* triclinic Fe5Na2F12 in P-1, #2: r2SCAN+U V/N 13.9 Å3/atom
* orthorhombic NiScSi2 in Cmcm, #63: r²SCAN V/N 14.7 Å3/atom
* rhombohedral Mg4SrSe5 in R-3m, #166: r²SCAN V/N 22.4 Å3/atom
* EuMgZn in Pnma: PBE V/N 25.7 Å3/atom
* LiCaVO4 in Imma: r²SCAN V/N 12.1 Å3/atom
* triclinic AlMnSb2O6 in P-1, #2: r2SCAN+rVV10 V/N 14.3 Å3/atom
* tetragonal NpCrBa2O6 in P4/mmm, #123: r²SCAN V/N 14.6 Å3/atom
* tetragonal CuLi2SiO4 in I-42m, #121: PBE V/N 10.4 Å3/atom